Crystal	Symmetry	Case	Theory	Result
MgIn8Bi6	R-3, #148	Sb-for-Bi substitution (Sb_{Bi}), 1 in 12	BEEF-vdW	density of states within about 0.4 eV of the Fermi level 0.442 states/eV per atom
wurtzite-stannite MgCu2SiS4	-	Fe-for-Mg substitution (Fe_{Mg}), 1 in 4	DFT-r2SCAN	net spin moment of the cell 4 μB; largest spin moment on one atom 3.327 μB